First-principles data

| formula | system | method | remark | result |
|---|---|---|---|---|
| gas-phase reaction CdCl2 → CdCl + Cl | - | r2SCAN-D4//PBE0-D3(BJ) | - | bond-breaking enthalpy at 298 K 377.4 kJ/mol |
| gas-phase reaction GaMe3(CO) → GaMe3 + CO | - | r2SCAN-D4//PBE0-D3(BJ) | this method missed its lab check | bond-breaking enthalpy at 298 K 21.2 kJ/mol |
| the gas-phase reaction TaF5(NHMe2) → TaF5 + HNMe2 | - | r2SCAN-D4//PBE0-D3(BJ) | not checked against measurements | bond-breaking enthalpy at 298 K 140.5 kJ/mol |
| the gas-phase reaction GeMe3Br → GeMe2Br + Me | - | r2SCAN-D4//PBE0-D3(BJ) | - | bond-breaking enthalpy at 298 K 305.4 kJ/mol |
| gas-phase reaction SnH3(OMe) → SnH3 + OMe | - | ωB97M(2)//PBE0-D3(BJ) | not checked against measurements | bond-breaking enthalpy at 298 K 324.8 kJ/mol |
| gas-phase reaction SbH2(OEt) → SbH2 + OEt | - | CCSD(T)//PBE0-D3(BJ) | not checked against measurements | bond-breaking enthalpy at 298 K 274.5 kJ/mol |
| gas-phase reaction WF2Cl4 → WF2Cl3 + Cl | - | r2SCAN-D4//PBE0-D3(BJ) | - | bond-breaking enthalpy at 298 K 270.0 kJ/mol |
| gas-phase reaction Zn(acac)2(NH3) → Zn(acac)2 + NH3 | acac: acetylacetonato | PBE0-D3(BJ) | not checked against measurements | bond-breaking enthalpy at 298 K 31.6 kJ/mol; entropy of reaction at 298 K and 1 bar 108 J/(mol K) |
| the gas-phase reaction Te(iBu)Cl → TeCl + iBu | - | ωB97M-V//PBE0-D3(BJ) | spin-orbit coupling is treated only roughly | bond-breaking enthalpy at 298 K 216.3 kJ/mol; Gibbs free energy of reaction at 298 K and 1 bar 166 kJ/mol; Gibbs free energy of reaction at 500 K and 1 bar 130 kJ/mol; Gibbs free energy of reaction at 700 K and 1 bar 94 kJ/mol |
| the gas-phase reaction GeMe3I → GeMe3 + I | - | ωB97M-V//PBE0-D3(BJ) | - | bond-breaking enthalpy at 298 K 296.1 kJ/mol; Gibbs free energy of reaction at 298 K and 1 bar 256 kJ/mol; Gibbs free energy of reaction at 500 K and 1 bar 228 kJ/mol; Gibbs free energy of reaction at 700 K and 1 bar 201 kJ/mol |
| gas-phase reaction Ge(nBu)Cl3 → GeCl3 + nBu | - | ωB97M-V//PBE0-D3(BJ) | - | bond-breaking enthalpy at 298 K 319.4 kJ/mol; Gibbs free energy of reaction at 298 K and 1 bar 260 kJ/mol; Gibbs free energy of reaction at 500 K and 1 bar 218 kJ/mol; Gibbs free energy of reaction at 700 K and 1 bar 176 kJ/mol |
| gas-phase reaction ScHCl2 → ScCl2 + H | - | CCSD(T)//PBE0-D3(BJ) | not checked against measurements | bond-breaking enthalpy at 298 K 296.4 kJ/mol |
| gas-phase reaction MoCpEt(CO)3 → MoCp(CO)3 + Et | - | r2SCAN-D4//PBE0-D3(BJ) | - | bond-breaking enthalpy at 298 K 157.9 kJ/mol |
| gas-phase reaction ZnEt2(PMe3) → ZnEt2 + PMe3 | - | r2SCAN-D4//PBE0-D3(BJ) | not checked against measurements | bond-breaking enthalpy at 298 K 36.5 kJ/mol |
| gas-phase reaction Sn(SH)4 → Sn(SH)3 + SH | - | ωB97M-V//PBE0-D3(BJ) | not checked against measurements | bond-breaking enthalpy at 298 K 283.6 kJ/mol; Gibbs free energy of reaction at 298 K and 1 bar 237 kJ/mol; Gibbs free energy of reaction at 500 K and 1 bar 205 kJ/mol; Gibbs free energy of reaction at 700 K and 1 bar 173 kJ/mol |
| gas-phase reaction Mo(EtCp)(CO)2(NO) → Mo(EtCp)(CO)2 + NO | - | CCSD(T)//PBE0-D3(BJ) | not checked against measurements; a ground state's spin is unsure | bond-breaking enthalpy at 298 K 349.6 kJ/mol |
| the gas-phase reaction ZrI(OMe)3 → ZrI(OMe)2 + OMe | - | ωB97M-V//PBE0-D3(BJ) in PySCF | not checked against measurements | bond-breaking enthalpy at 298 K 469.9 kJ/mol |
| the gas-phase reaction Si(SiH3)Cl3 → Si(SiH3)Cl2 + Cl | - | CCSD(T)//PBE0-D3(BJ) | - | bond-breaking enthalpy at 298 K 444.4 kJ/mol |
| the gas-phase reaction SnCl(NMe2)3 → SnCl(NMe2)2 + NMe2 | - | ωB97M-V//PBE0-D3(BJ) | not checked against measurements; unsure, as CCSD(T) disagrees | bond-breaking enthalpy at 298 K 236.3 kJ/mol; Gibbs free energy of reaction at 298 K and 1 bar 174 kJ/mol; Gibbs free energy of reaction at 500 K and 1 bar 129 kJ/mol; Gibbs free energy of reaction at 700 K and 1 bar 86 kJ/mol |
| gas-phase reaction Mg(allyl)2 → Mg(allyl) + allyl | - | r2SCAN-D4//PBE0-D3(BJ) | not checked against measurements | bond-breaking enthalpy at 298 K 198.3 kJ/mol |
| gas-phase reaction GaH3(NH3) → GaH3 + NH3 | - | CCSD(T)//PBE0-D3(BJ) | - | bond-breaking enthalpy at 298 K 84.7 kJ/mol |
| gas-phase reaction GaMe2(Me-amd) → GaMe(Me-amd) + Me | Me-amd: N,N'-dimethylacetamidinato | ωB97M(2)//PBE0-D3(BJ) | not checked against measurements | bond-breaking enthalpy at 298 K 328.9 kJ/mol |
| gas-phase reaction Bi(SiH3)Cl2 → BiCl2 + SiH3 | - | ωB97M-V//PBE0-D3(BJ) | not checked against measurements | bond-breaking enthalpy at 298 K 198.8 kJ/mol; Gibbs free energy of reaction at 298 K and 1 bar 153 kJ/mol; Gibbs free energy of reaction at 500 K and 1 bar 121 kJ/mol; Gibbs free energy of reaction at 700 K and 1 bar 89 kJ/mol |
| gas-phase reaction Ti(NMe2)3(OH) → Ti(NMe2)3 + OH | - | CCSD(T)//PBE0-D3(BJ) | not checked against measurements | bond-breaking enthalpy at 298 K 496.6 kJ/mol |